According to r2SCAN, an In atom (with a share of the trapped electrons; neighbours O at 2.11, 2.18, 2.19, 2.44 and 2.58 Å; nearest metal Ga at 2.72 Å; 1.71 Å from the defect) at an O vacancy (charge 0; the missing O was bonded to 2 In and 1 Ga; nearest metals Ga at 1.6 Å, In at 1.7 Å, In at 2.5 Å, In at 3.5 Å and In at 3.5 Å) in amorphous InGaZnO4 (cooled at 270 K/ps) (remark: a learned potential made the glass) has a gain of s electrons in the atom's sphere (relative to the same atom without the defect) of 0.09.